DFT results

According to r2SCAN meta-GGA, V_O defect in the interface region of a-SiO2 on a-InGaZnO4 (4.3 Å into the amorphous InGaZnO4 from interface 2, at a site bonded to 4 Zn) (remark: one site in one model; one charge is only metastable; a nearby site is lower; a lower state of another sort isn't counted; not converged with the cell's size; a lower structure may be missing; the same calculation in HSE06 missed its lab check) has an Et − Ev (+2/+1), a-InGaZnO4 of 2.64 eV.

According to HSE06 hybrid DFT, near-interface Sn_Ga plus F in an a-Al2O3/a-InGaZnO4 stack (0.6 Å into the amorphous InGaZnO4 from interface 1) (remark: one site in one model; a metastable level; the glass itself may hold the carrier; includes a wider rearrangement of the stack; this method missed its lab check) has an Et − Ev (+1/0), a-InGaZnO4 of 0.74 eV.